Simulation summary

Within DFT (PBEsol), LiMgAg2 intermetallic (space group P4/mmm) (remark: doubtful: it includes the strain energy of another functional's geometry) is found to have an energy of mixing ΔE_mix (reference states: MgAg and LiAg, both in space group Pm-3m) of 4.041 meV atom⁻¹.

LiMg3Ag4 intermetallic (space group Im-3m) was studied in DFT (PBE) (remark: doubtful), where its energy of mixing ΔE_mix (reference states: MgAg and LiAg, both in space group Pm-3m) equals -3.190 meV atom⁻¹.